Computed values

[r²SCAN+rVV10] orthorhombic HgK2Te2 (Ibam), Se_Te, 1 in 12 (remark: doubtful: it includes the strain energy of another functional's geometry): energy of substitution = -0.2 eV
[DFT (r2SCAN)] Ga3ZnCa, (100) thin film, about 8 Å thick, with Sr for the outermost Ca: work function Φ = 3.7 eV